Relaxed structures from a DFT study of C on Ga's site at the coherent twin boundary on (111) in GaP (F-43m); a rotation twin

They can include metastable forms, forms that only their symmetry keeps from distorting, and reference structures, such as a clean host or a free molecule. Many lattices were held, and may come from another functional. Learned potentials proposed many of the starting structures, and made any amorphous part.

A periodic cell with the fault and a point defect at one site (1 C, 143 Ga and 144 P atoms, charge +1), relaxed in r2SCAN:
288
Lattice="11.5961 -6.695 0 0 13.3901 0 0 0 37.8991" pbc="T T T"
P 9.661 -3.349 2.364
P 0 -0.001 2.359
P 3.865 -0.002 2.359
P 7.731 -0.001 2.36
P 11.595 0.001 2.364
P 1.932 3.347 2.359
P 5.799 3.347 2.359
P 9.666 3.346 2.364
P 3.865 6.694 2.36
P 7.732 6.696 2.364
P 1.931 10.039 2.364
P 5.799 10.039 2.364
Ga 5.799 -1.118 3.146
Ga 9.662 -1.116 3.15
Ga -0.001 2.23 3.146
Ga 3.866 2.23 3.143
Ga 7.732 2.231 3.146
Ga 1.932 5.578 3.146
Ga 5.799 5.579 3.146
Ga 9.665 5.579 3.15
Ga 3.866 8.924 3.149
Ga 1.933 12.272 3.146
Ga 7.731 -4.465 3.16
Ga 0 8.925 3.16
P 5.799 -1.12 5.519
P 9.662 -1.117 5.524
P 0 2.23 5.519
P 3.867 2.229 5.516
P 7.733 2.23 5.519
P 1.932 5.577 5.519
P 5.8 5.577 5.519
P 9.666 5.578 5.524
P 0.001 8.924 5.539
P 3.866 8.922 5.524
P 7.731 8.925 5.539
P 1.933 12.27 5.519
Ga 9.67 -5.583 6.317
Ga 7.731 -2.228 6.317
Ga 1.933 1.113 6.296
Ga 5.8 1.113 6.297
Ga 9.659 1.112 6.317
Ga 0 4.461 6.304
Ga 3.866 4.462 6.296
Ga 7.733 4.462 6.304
Ga 1.938 7.804 6.317
Ga 5.795 7.804 6.317
Ga 0.002 11.161 6.317
Ga 3.866 11.155 6.304
P 9.678 -5.583 8.695
P 7.727 -2.223 8.695
P 11.594 -2.233 8.677
P 1.938 1.115 8.67
P 5.796 1.115 8.671
P 9.652 1.111 8.695
P 3.867 4.456 8.67
P 7.735 4.462 8.678
P 1.941 7.797 8.695
P 5.792 7.797 8.695
P 0.006 11.167 8.695
P 3.867 11.152 8.677
Ga 9.66 -3.346 9.469
Ga 0.025 0.011 9.503
Ga 3.867 -0.002 9.451
Ga 7.709 0.011 9.504
Ga 11.592 -0.001 9.469
Ga 1.935 3.344 9.451
Ga 5.799 3.345 9.452
Ga 9.669 3.349 9.469
Ga 3.867 6.665 9.503
Ga 7.738 6.694 9.469
Ga 1.936 10.034 9.469
Ga 5.798 10.033 9.469
P 3.867 -0.013 11.839
P 1.925 3.35 11.839
P 5.809 3.35 11.839
P 9.653 -3.339 11.854
P 0.052 0.027 11.913
P 7.68 0.028 11.914
P 11.582 0.002 11.853
P 9.677 3.356 11.854
P 3.867 6.633 11.912
P 7.748 6.697 11.853
P 1.938 10.024 11.853
P 5.796 10.025 11.853
Ga 9.681 -5.571 12.643
Ga 7.715 -2.225 12.643
Ga 11.586 -2.228 12.628
Ga 9.649 1.124 12.643
Ga 7.744 4.467 12.629
Ga 1.933 7.789 12.642
Ga 5.801 7.789 12.642
Ga 3.866 11.143 12.628
Ga 0.019 11.164 12.643
Ga 2.011 1.158 12.684
Ga 5.721 1.158 12.685
Ga 3.866 4.37 12.684
P 9.729 -5.557 15.006
P 7.679 -2.19 15.006
P 11.577 -2.221 14.993
P 9.601 1.138 15.006
P 7.754 4.474 14.994
P 1.945 7.742 15.005
P 5.788 7.741 15.006
P 3.867 11.133 14.993
P 0.055 11.2 15.006
P 2.239 1.29 15.119
P 5.494 1.291 15.121
P 3.867 4.109 15.119
Ga 2.012 -1.063 15.808
Ga 5.722 -1.063 15.808
Ga 9.637 -1.102 15.789
C 3.865 2.23 15.784
Ga 0.087 2.27 15.808
Ga 7.646 2.27 15.809
Ga 1.943 5.483 15.808
Ga 5.791 5.483 15.808
Ga 9.693 5.593 15.789
Ga 0.001 8.925 15.789
Ga 3.866 8.893 15.788
Ga 7.732 8.925 15.789
P 3.867 2.231 17.769
P 7.732 -4.464 18.145
P 9.661 -1.115 18.148
P 9.668 5.581 18.148
P 0.001 8.926 18.145
P 3.866 8.922 18.147
P 11.591 -4.467 18.152
P 5.805 -1.121 18.152
P 7.739 2.228 18.152
P 1.933 5.585 18.151
P 5.8 5.585 18.151
P 1.928 12.269 18.152
Ga 3.866 0.02 18.836
Ga 1.953 3.336 18.836
Ga 5.781 3.336 18.837
Ga 9.657 -3.343 18.941
Ga 7.734 -0.002 18.946
Ga 11.589 0.003 18.94
Ga 9.672 3.353 18.941
Ga 3.866 6.697 18.946
Ga 7.74 6.698 18.941
Ga 11.594 6.693 18.946
Ga 1.934 10.033 18.94
Ga 5.798 10.032 18.94
P 3.866 0.041 21.221
P 1.968 3.328 21.221
P 5.764 3.328 21.222
P 9.667 -3.351 21.296
P 5.801 -3.343 21.296
P 0 0.001 21.301
P 7.732 0 21.301
P 9.661 3.344 21.296
P 0.005 6.695 21.296
P 3.866 6.696 21.301
P 7.726 6.696 21.296
P 1.931 10.048 21.296
Ga 3.865 -2.204 22.048
Ga 0.024 4.451 22.049
Ga 7.708 4.451 22.05
Ga 7.735 -2.231 22.092
Ga 1.939 1.12 22.071
Ga 5.793 1.12 22.071
Ga 9.666 1.113 22.093
Ga 3.866 4.458 22.071
Ga 11.592 4.464 22.093
Ga 1.935 7.816 22.092
Ga 5.796 7.816 22.093
Ga 9.661 7.808 22.093
P 3.864 -2.214 24.42
P 1.936 1.12 24.435
P 5.793 1.12 24.435
P 0.013 4.457 24.421
P 3.865 4.461 24.434
P 7.716 4.457 24.421
P 9.662 -5.579 24.451
P 7.731 -2.23 24.451
P 9.664 1.116 24.451
P 11.593 4.465 24.451
P 1.932 7.815 24.451
P 5.797 7.815 24.451
Ga 7.73 -4.462 25.245
Ga 1.933 -1.11 25.234
Ga 5.796 -1.11 25.234
Ga 9.673 -1.121 25.23
Ga 0.003 2.233 25.234
Ga 3.864 2.234 25.238
Ga 7.726 2.232 25.234
Ga 11.595 2.234 25.245
Ga 1.935 5.578 25.234
Ga 5.794 5.579 25.234
Ga 9.651 5.575 25.23
Ga 3.864 8.941 25.229
P 7.729 -4.461 27.606
P 1.932 -1.112 27.598
P 5.796 -1.112 27.598
P 9.667 -1.117 27.595
P 0 2.234 27.598
P 3.864 2.235 27.601
P 7.727 2.234 27.598
P 11.594 2.234 27.606
P 1.932 5.58 27.598
P 5.795 5.58 27.598
P 9.657 5.579 27.595
P 3.864 8.936 27.595
Ga 5.796 -3.343 28.4
Ga 9.664 -3.346 28.399
Ga 3.864 0.003 28.4
Ga 7.732 0.001 28.393
Ga 1.931 3.35 28.4
Ga 5.796 3.35 28.401
Ga 9.66 3.349 28.399
Ga 0 6.696 28.4
Ga 3.864 6.701 28.393
Ga 7.727 6.696 28.399
Ga 11.592 6.696 28.394
Ga 1.931 10.047 28.399
P 11.593 -6.693 30.774
P 5.796 -3.344 30.778
P 9.662 -3.345 30.777
P 3.863 0.003 30.777
P 7.73 0.002 30.773
P 11.595 0.002 30.777
P 1.931 3.35 30.777
P 5.796 3.35 30.778
P 9.661 3.35 30.777
P 3.864 6.699 30.773
P 7.728 6.697 30.777
P 1.931 10.046 30.777
Ga 7.729 -4.461 31.57
Ga 11.594 -4.462 31.571
Ga 1.93 -1.113 31.57
Ga 5.797 -1.113 31.57
Ga 9.662 -1.113 31.571
Ga 3.864 2.234 31.571
Ga 7.729 2.233 31.571
Ga 11.594 2.234 31.57
Ga 1.932 5.582 31.57
Ga 5.795 5.582 31.571
Ga 9.661 5.581 31.571
Ga 3.863 8.929 31.571
P 7.729 -4.462 33.938
P 11.594 -4.462 33.938
P 1.931 -1.114 33.938
P 5.796 -1.114 33.938
P 9.661 -1.114 33.938
P 3.864 2.233 33.938
P 7.729 2.233 33.938
P 11.594 2.233 33.937
P 1.931 5.581 33.938
P 5.796 5.581 33.938
P 9.662 5.581 33.938
P 3.864 8.928 33.938
Ga 9.662 -5.577 34.729
Ga 3.864 -2.231 34.729
Ga 7.729 -2.23 34.728
Ga 11.594 -2.23 34.729
Ga 1.931 1.117 34.728
Ga 5.797 1.117 34.728
Ga 9.662 1.118 34.729
Ga 3.864 4.465 34.728
Ga 7.73 4.465 34.729
Ga 11.595 4.464 34.728
Ga 1.931 7.812 34.728
Ga 5.797 7.812 34.728
P 9.663 -5.579 37.099
P 7.729 -2.232 37.099
P 11.594 -2.231 37.1
P 1.932 1.116 37.098
P 5.797 1.116 37.098
P 9.663 1.116 37.099
P 3.865 4.463 37.098
P 7.731 4.464 37.1
P 1.931 7.811 37.099
P 5.798 7.811 37.099
P 0 11.158 37.099
P 3.865 11.157 37.1
Ga 5.798 -3.349 37.889
Ga 9.662 -3.347 37.89
Ga 0 0 37.887
Ga 3.865 -0.001 37.887
Ga 7.73 0 37.887
Ga 11.595 0.001 37.89
Ga 1.932 3.348 37.886
Ga 5.798 3.348 37.886
Ga 9.664 3.348 37.89
Ga 3.865 6.695 37.887
Ga 7.731 6.696 37.89
Ga 1.931 10.041 37.889

A periodic cell with the fault and a point defect at one site (1 C, 143 Ga and 144 P atoms, charge +1), relaxed in r2SCAN:
288
Lattice="11.5961 -6.695 0 0 13.3901 0 0 0 37.8991" pbc="T T T"
Ga 9.68 -3.358 0.003
Ga 5.801 -3.33 0.003
Ga 3.867 0.089 0.045
Ga 2.012 3.301 0.045
Ga 5.722 3.302 0.046
Ga 9.65 3.337 0.003
Ga 0.018 6.686 0.003
Ga 7.716 6.686 0.003
Ga 1.934 10.06 0.003
P 9.729 -3.374 2.367
P 5.789 -3.282 2.367
P 7.754 -0.015 2.354
P 9.601 3.321 2.367
P 0.055 6.65 2.367
P 7.68 6.649 2.367
P 3.867 6.717 2.353
P 11.577 6.68 2.353
P 1.946 10.108 2.367
P 3.867 0.351 2.484
P 2.24 3.169 2.484
P 5.495 3.169 2.484
C 3.868 2.23 3.148
Ga 7.733 -4.466 3.151
Ga 9.693 -1.134 3.151
Ga 1.943 -1.024 3.17
Ga 5.792 -1.024 3.17
Ga 0.088 2.189 3.17
Ga 7.647 2.189 3.17
Ga 2.013 5.523 3.17
Ga 5.722 5.523 3.17
Ga 9.638 5.561 3.15
Ga 0.002 8.925 3.151
Ga 3.868 8.956 3.151
P 3.867 2.229 5.133
P 11.591 -4.465 5.514
P 5.801 -1.126 5.513
P 9.668 -1.121 5.509
P 7.739 2.231 5.514
P 1.929 5.581 5.513
P 5.805 5.58 5.514
P 9.662 5.575 5.509
P 0.001 8.923 5.507
P 3.867 8.928 5.509
P 7.732 8.924 5.507
P 1.933 12.265 5.513
Ga 1.952 1.124 6.2
Ga 5.782 1.123 6.2
Ga 3.867 4.44 6.2
Ga 7.741 -2.238 6.302
Ga 9.673 1.107 6.302
Ga -0.001 4.461 6.306
Ga 7.735 4.462 6.306
Ga 11.589 4.456 6.302
Ga 1.935 7.817 6.302
Ga 5.798 7.817 6.302
Ga 9.657 7.802 6.302
Ga 3.866 11.153 6.306
P 1.968 1.133 8.584
P 5.765 1.133 8.584
P 3.867 4.421 8.584
P 9.667 -5.578 8.656
P 7.727 -2.234 8.656
P 9.662 1.117 8.656
P 0.001 4.461 8.66
P 7.732 4.46 8.659
P 1.931 7.804 8.656
P 5.801 7.804 8.656
P 0.006 11.156 8.656
P 3.867 11.156 8.659
Ga 0.023 0.01 9.416
Ga 3.866 0.003 9.437
Ga 7.71 0.01 9.415
Ga 1.939 3.342 9.437
Ga 5.794 3.342 9.438
Ga 3.867 6.667 9.415
Ga 9.663 -3.346 9.457
Ga 11.593 -0.004 9.458
Ga 9.666 3.349 9.457
Ga 7.736 6.691 9.457
Ga 1.937 10.037 9.457
Ga 5.796 10.037 9.458
P 9.662 -3.347 11.827
P 0.012 0.004 11.799
P 3.865 0.001 11.812
P 7.718 0.005 11.799
P 11.593 -0.002 11.828
P 1.935 3.343 11.812
P 5.795 3.344 11.812
P 9.665 3.348 11.827
P 3.866 6.678 11.799
P 7.734 6.692 11.827
P 1.935 10.037 11.827
P 5.796 10.038 11.827
Ga 9.671 -5.582 12.612
Ga 3.865 -2.231 12.617
Ga 7.727 -2.226 12.612
Ga 1.936 1.115 12.616
Ga 5.794 1.115 12.616
Ga 9.655 1.113 12.612
Ga 0.002 4.459 12.617
Ga 3.865 4.457 12.616
Ga 7.729 4.46 12.617
Ga 1.938 7.801 12.612
Ga 5.793 7.801 12.612
Ga 0.004 11.163 12.612
P 3.865 -2.231 14.98
P 7.729 -2.23 14.976
P 1.932 1.115 14.979
P 5.796 1.115 14.979
P 9.659 1.113 14.976
P 0.001 4.461 14.98
P 3.865 4.461 14.979
P 7.728 4.46 14.98
P 1.935 7.807 14.976
P 5.794 7.807 14.976
P 9.666 7.808 14.976
P 0 11.161 14.976
Ga 1.932 -1.117 15.774
Ga 5.797 -1.116 15.774
Ga 9.663 -1.118 15.772
Ga 0 2.23 15.774
Ga 3.864 2.23 15.774
Ga 7.729 2.229 15.774
Ga 1.933 5.577 15.774
Ga 5.796 5.577 15.774
Ga 9.662 5.577 15.772
Ga -0.001 8.925 15.765
Ga 3.864 8.926 15.772
Ga 7.73 8.925 15.765
P 7.729 -4.464 18.134
P 11.595 -4.464 18.14
P 1.931 -1.116 18.14
P 5.797 -1.116 18.14
P 9.662 -1.116 18.139
P 3.864 2.231 18.14
P 7.729 2.231 18.14
P 11.595 2.231 18.134
P 1.931 5.579 18.14
P 5.796 5.579 18.14
P 9.662 5.579 18.138
P 3.864 8.927 18.138
Ga 5.797 -3.348 18.93
Ga 9.661 -3.348 18.93
Ga 3.863 0 18.932
Ga 7.729 0 18.932
Ga 11.594 0 18.93
Ga 1.931 3.347 18.932
Ga 5.796 3.347 18.932
Ga 9.662 3.347 18.93
Ga 3.864 6.695 18.932
Ga 7.729 6.696 18.93
Ga 11.594 6.695 18.932
Ga 1.93 10.042 18.93
P 11.593 -6.694 21.3
P 5.796 -3.346 21.299
P 9.661 -3.346 21.299
P 3.863 0.001 21.301
P 7.728 0.001 21.3
P 11.594 0.002 21.299
P 1.93 3.349 21.301
P 5.796 3.349 21.3
P 9.661 3.349 21.299
P 3.863 6.697 21.3
P 7.728 6.697 21.299
P 1.93 10.044 21.299
Ga 9.661 -5.577 22.09
Ga 3.863 -2.23 22.09
Ga 7.728 -2.23 22.09
Ga 11.593 -2.23 22.091
Ga 1.93 1.117 22.091
Ga 5.796 1.117 22.091
Ga 9.661 1.118 22.09
Ga 3.863 4.465 22.091
Ga 7.728 4.465 22.09
Ga 11.594 4.465 22.09
Ga 1.93 7.812 22.09
Ga 5.796 7.812 22.09
P 9.661 -5.577 24.46
P 3.864 -2.229 24.462
P 7.728 -2.229 24.46
P 11.594 -2.229 24.462
P 1.93 1.118 24.461
P 5.796 1.119 24.461
P 9.662 1.118 24.46
P 3.863 4.466 24.461
P 7.728 4.466 24.462
P 11.594 4.466 24.46
P 1.93 7.813 24.46
P 5.796 7.814 24.46
Ga 7.729 -4.461 25.249
Ga 11.594 -4.461 25.25
Ga 1.93 -1.113 25.25
Ga 9.66 -1.113 25.249
Ga 3.863 2.234 25.249
Ga 7.729 2.233 25.25
Ga 11.594 2.235 25.249
Ga 1.932 5.582 25.25
Ga 5.795 5.583 25.25
Ga 9.661 5.582 25.248
Ga 3.863 8.929 25.249
Ga 5.797 -1.112 25.25
P 7.73 -4.46 27.62
P 11.595 -4.462 27.622
P 1.93 -1.112 27.622
P 5.799 -1.112 27.622
P 9.662 -1.113 27.62
P 3.864 2.235 27.62
P 7.73 2.233 27.622
P 11.595 2.235 27.62
P 1.933 5.584 27.622
P 5.795 5.583 27.622
P 9.662 5.583 27.62
P 3.864 8.93 27.62
Ga 11.593 -6.693 28.419
Ga 5.796 -3.344 28.412
Ga 9.663 -3.344 28.411
Ga 3.864 0.002 28.411
Ga 7.732 0.002 28.419
Ga 11.595 0.002 28.412
Ga 1.931 3.351 28.411
Ga 5.798 3.351 28.411
Ga 9.662 3.351 28.411
Ga 3.864 6.701 28.419
Ga 7.73 6.697 28.411
Ga 1.932 10.046 28.411
P 5.798 -3.344 30.797
P 9.664 -3.345 30.797
P 3.866 0.001 30.797
P 7.737 -0.001 30.808
P 1.932 3.351 30.797
P 5.8 3.351 30.797
P 9.663 3.35 30.797
P 0.001 6.697 30.797
P 3.866 6.705 30.808
P 7.73 6.697 30.797
P 11.59 6.694 30.808
P 1.933 10.046 30.797
Ga 7.731 -4.461 31.582
Ga 1.933 -1.115 31.585
Ga 5.799 -1.114 31.586
Ga 9.673 -1.119 31.597
Ga -0.001 2.235 31.585
Ga 3.866 2.234 31.576
Ga 7.733 2.235 31.586
Ga 1.932 5.582 31.586
Ga 5.799 5.583 31.586
Ga 9.654 5.576 31.597
Ga 0 8.929 31.582
Ga 3.865 8.941 31.597
P 3.867 2.233 33.948
P 7.732 -4.462 33.953
P 11.594 -4.465 33.96
P 5.804 -1.116 33.96
P 9.686 -1.127 33.977
P 7.736 2.23 33.96
P 1.935 5.585 33.96
P 5.798 5.585 33.96
P 9.644 5.568 33.976
P 0.002 8.928 33.952
P 3.867 8.952 33.977
P 1.93 12.274 33.96
Ga 7.741 -2.233 34.741
Ga 1.934 1.117 34.725
Ga 5.8 1.117 34.725
Ga 9.672 1.11 34.741
Ga 3.867 4.465 34.725
Ga 11.589 4.462 34.741
Ga 1.936 7.821 34.741
Ga 5.797 7.821 34.741
Ga 9.658 7.806 34.741
Ga 3.867 -2.2 34.777
Ga 0.028 4.449 34.777
Ga 7.705 4.449 34.776
P 7.746 -2.238 37.113
P 1.925 1.11 37.101
P 5.808 1.11 37.101
P 9.678 1.106 37.113
P 3.867 4.472 37.101
P 11.584 4.456 37.113
P 1.936 7.825 37.113
P 5.798 7.826 37.113
P 9.653 7.801 37.113
P 3.867 -2.174 37.174
P 0.052 4.433 37.174
P 7.682 4.434 37.174
Ga 7.744 -0.007 37.886
Ga 3.867 6.707 37.886
Ga 11.586 6.687 37.885

A periodic cell with the fault and a point defect at one site (1 C, 143 Ga and 144 P atoms, charge +1), relaxed in r2SCAN:
288
Lattice="11.5961 -6.695 0 0 13.3901 0 0 0 37.8991" pbc="T T T"
Ga 9.744 -3.4 0.015
Ga 3.782 -0.038 0.016
Ga 7.733 0.002 -0.004
Ga 1.857 3.297 0.016
Ga 9.673 3.445 0.015
Ga 7.819 6.657 0.015
Ga 1.926 10.14 0.015
P 0.002 0.002 1.977
P 5.802 -3.347 2.354
P 9.659 -3.341 2.358
P 3.873 0.005 2.359
P 7.732 0.002 2.353
P 5.796 3.348 2.354
P 9.663 3.343 2.358
P 1.939 3.354 2.359
P 0.001 6.701 2.354
P 3.866 6.698 2.352
P 7.725 6.7 2.358
P 1.935 10.038 2.358
Ga 1.916 -1.103 3.043
Ga 0.001 2.213 3.043
Ga 9.682 5.592 3.043
Ga 5.807 -1.119 3.147
Ga 9.666 -1.105 3.147
Ga 7.723 2.23 3.147
Ga 1.933 5.591 3.147
Ga 5.791 5.576 3.147
Ga 3.875 8.926 3.147
Ga 7.729 -4.46 3.152
Ga 3.869 2.236 3.153
Ga 0.001 8.926 3.152
P 1.898 -1.095 5.428
P 0 2.193 5.428
P 9.698 5.6 5.428
P 7.73 -4.462 5.507
P 5.796 -1.111 5.502
P 9.662 -1.119 5.502
P 3.866 2.234 5.507
P 7.735 2.234 5.502
P 1.934 5.576 5.502
P 5.8 5.584 5.502
P 0 8.927 5.507
P 3.861 8.928 5.502
Ga 9.668 -5.581 6.277
Ga 3.843 -2.217 6.255
Ga 7.727 -2.23 6.298
Ga 1.928 1.114 6.277
Ga 5.8 1.121 6.298
Ga 9.665 1.114 6.298
Ga 0 4.438 6.255
Ga 3.869 4.465 6.298
Ga 7.753 4.478 6.255
Ga 1.931 7.809 6.298
Ga 5.796 7.816 6.298
Ga 0 11.166 6.277
P 9.667 -5.581 8.639
P 3.85 -2.223 8.626
P 1.928 1.114 8.639
P -0.001 4.447 8.626
P 7.744 4.472 8.626
P -0.001 11.164 8.639
P 7.728 -2.231 8.655
P 5.799 1.118 8.655
P 9.663 1.114 8.655
P 3.867 4.464 8.655
P 1.931 7.809 8.655
P 5.796 7.813 8.655
Ga 9.663 -3.351 9.444
Ga 5.786 -3.341 9.439
Ga -0.001 0 9.449
Ga 3.861 0.002 9.444
Ga 1.932 3.344 9.444
Ga 5.808 3.354 9.439
Ga 9.666 3.35 9.444
Ga -0.001 6.683 9.439
Ga 7.734 6.697 9.444
Ga 1.928 10.045 9.444
Ga 7.73 0 9.453
Ga 3.864 6.695 9.453
P 11.595 -6.695 11.824
P 9.662 -3.35 11.82
P 3.863 0 11.82
P 7.729 0 11.826
P 11.595 -0.006 11.817
P 1.931 3.345 11.82
P 5.802 3.35 11.817
P 9.663 3.348 11.82
P 3.864 6.695 11.826
P 7.731 6.695 11.82
P 1.93 10.043 11.82
P 5.791 10.045 11.817
Ga 7.727 -2.234 12.615
Ga 11.594 -2.235 12.618
Ga 1.931 1.115 12.619
Ga 5.796 1.117 12.615
Ga 9.664 1.115 12.615
Ga 3.865 4.461 12.615
Ga 7.732 4.464 12.618
Ga 11.594 4.463 12.618
Ga 1.929 7.81 12.615
Ga 5.797 7.812 12.615
Ga 9.662 7.81 12.618
Ga 3.861 11.159 12.618
P 7.729 -2.234 14.981
P 11.594 -2.233 14.983
P 1.931 1.115 14.983
P 5.796 1.116 14.981
P 9.663 1.115 14.981
P 3.864 4.461 14.981
P 7.729 4.463 14.983
P 11.594 4.463 14.983
P 1.93 7.81 14.981
P 5.797 7.811 14.981
P 9.662 7.81 14.983
P 3.863 11.158 14.983
Ga 11.594 -4.465 15.775
Ga 5.796 -1.116 15.773
Ga 9.661 -1.117 15.773
Ga 3.863 2.23 15.775
Ga 7.729 2.23 15.773
Ga 11.594 2.231 15.775
Ga 1.931 5.578 15.773
Ga 5.796 5.579 15.773
Ga 9.662 5.578 15.775
Ga 3.863 8.925 15.773
Ga 7.729 8.926 15.775
Ga 1.931 12.273 15.776
P 11.595 -4.465 18.144
P 5.797 -1.117 18.142
P 9.662 -1.117 18.142
P 3.864 2.23 18.143
P 7.729 2.23 18.142
P 11.595 2.23 18.143
P 1.931 5.578 18.142
P 5.796 5.578 18.142
P 9.662 5.578 18.144
P 3.864 8.925 18.142
P 7.729 8.925 18.143
P 1.931 12.273 18.144
Ga 9.662 -3.349 18.934
Ga 3.864 -0.002 18.934
Ga 7.729 -0.002 18.934
Ga 11.595 -0.002 18.934
Ga 1.931 3.346 18.934
Ga 5.796 3.346 18.934
Ga 9.662 3.346 18.934
Ga 3.864 6.694 18.934
Ga 7.729 6.693 18.934
Ga 11.595 6.693 18.934
Ga 1.932 10.041 18.934
Ga 5.797 10.041 18.934
P 9.663 -3.349 21.304
P 3.865 -0.002 21.305
P 7.73 -0.002 21.305
P 1.932 3.346 21.305
P 5.797 3.345 21.305
P 9.662 3.345 21.305
P -0.001 6.694 21.305
P 3.865 6.693 21.305
P 7.73 6.693 21.305
P 1.932 10.04 21.305
P 5.798 10.04 21.305
P -0.001 13.388 21.304
Ga 7.731 -2.233 22.095
Ga 1.932 1.114 22.093
Ga 5.798 1.113 22.095
Ga 9.662 1.114 22.095
Ga -0.001 4.462 22.093
Ga 3.864 4.462 22.095
Ga 7.73 4.461 22.093
Ga 1.933 7.809 22.095
Ga 5.797 7.808 22.095
Ga 9.663 7.809 22.093
Ga -0.001 11.156 22.093
Ga 3.865 11.156 22.093
P 9.664 -5.581 24.465
P 3.867 -2.234 24.465
P 7.732 -2.232 24.468
P 1.932 1.114 24.465
P 5.798 1.113 24.468
P 9.663 1.115 24.468
P 0 4.464 24.465
P 3.865 4.463 24.468
P 7.73 4.461 24.465
P 1.934 7.81 24.468
P 5.798 7.808 24.468
P 0 11.158 24.465
Ga 7.732 -4.465 25.251
Ga 1.935 -1.118 25.251
Ga 5.799 -1.119 25.256
Ga 9.665 -1.116 25.256
Ga 0 2.232 25.251
Ga 3.865 2.23 25.252
Ga 7.729 2.231 25.256
Ga 1.931 5.579 25.256
Ga 5.798 5.576 25.256
Ga 9.662 5.577 25.251
Ga 0 8.926 25.251
Ga 3.867 8.926 25.256
P 7.735 -4.465 27.624
P 1.936 -1.117 27.625
P 5.8 -1.121 27.63
P 9.669 -1.114 27.63
P 0.001 2.233 27.624
P 3.864 2.23 27.624
P 7.728 2.233 27.63
P 1.93 5.582 27.63
P 5.799 5.574 27.63
P 9.663 5.578 27.624
P 0.001 8.93 27.624
P 3.871 8.928 27.63
Ga 5.808 -3.353 28.428
Ga 9.664 -3.347 28.417
Ga 0.001 0 28.407
Ga 3.868 0 28.417
Ga 7.732 0 28.414
Ga 1.935 3.348 28.417
Ga 5.791 3.342 28.428
Ga 9.665 3.346 28.417
Ga 0.001 6.705 28.428
Ga 3.867 6.695 28.414
Ga 7.731 6.695 28.417
Ga 1.934 10.041 28.417
P 5.822 -3.359 30.822
P 9.667 -3.342 30.805
P 0.002 0.001 30.793
P 3.872 -0.003 30.805
P 7.733 0.001 30.799
P 5.779 3.336 30.822
P 9.661 3.347 30.805
P 1.934 3.354 30.805
P 0.002 6.721 30.822
P 3.867 6.696 30.799
P 7.729 6.692 30.805
P 1.94 10.042 30.805
Ga 7.761 -4.478 31.623
Ga 1.936 -1.115 31.572
Ga 5.808 -1.122 31.588
Ga 9.668 -1.106 31.588
Ga 0.003 2.233 31.572
Ga 3.841 2.217 31.623
Ga 7.724 2.23 31.588
Ga 1.933 5.59 31.588
Ga 5.793 5.574 31.588
Ga 9.665 5.58 31.571
Ga 3.877 8.925 31.588
Ga 0.002 8.959 31.623
P 1.944 -1.119 33.946
P 0.003 2.243 33.946
P 9.656 5.576 33.946
P 7.783 -4.491 34.018
P 5.813 -1.124 33.959
P 9.668 -1.099 33.959
P 3.818 2.204 34.019
P 7.719 2.227 33.959
P 1.933 5.596 33.959
P 5.787 5.572 33.958
P 3.882 8.923 33.959
P 0.002 8.986 34.018
Ga 3.879 -2.236 34.731
Ga 7.75 -2.238 34.747
Ga 5.785 1.107 34.747
Ga 9.665 1.136 34.747
Ga 0.003 4.478 34.731
Ga 3.851 4.457 34.747
Ga 7.721 4.459 34.73
Ga 1.936 7.831 34.747
Ga 5.816 7.803 34.747
Ga 9.744 -5.622 34.788
Ga 1.858 1.073 34.789
Ga 0.002 11.25 34.788
P 7.786 -2.273 37.112
P 3.889 -2.242 37.098
P 5.736 1.094 37.112
P 9.677 1.186 37.112
P 3.815 4.423 37.112
P 0.002 4.491 37.098
P 7.71 4.453 37.097
P 5.864 7.79 37.111
P 1.923 7.881 37.112
P 9.971 -5.754 37.227
P 1.63 0.942 37.228
P 0.001 11.514 37.227
Ga 5.828 -3.361 37.895
C 0.003 0.003 37.892
Ga 5.772 3.334 37.895
Ga 0.002 6.73 37.895
Ga 3.867 6.698 37.895
